Calculated properties

compound; system; functional; remark; energy change on adsorption of the intact molecule (negative if bound) [eV]
a-SiO₂ slab with 4.1 surface OH per nm²; GaCl3 adsorbed, 1.45 nm² surface unit cell; rev-vdW-DF2//r²SCAN+rVV10; "not checked against measurements; one patch of a glass that a learned potential made; the slab has a lower form"; -1.14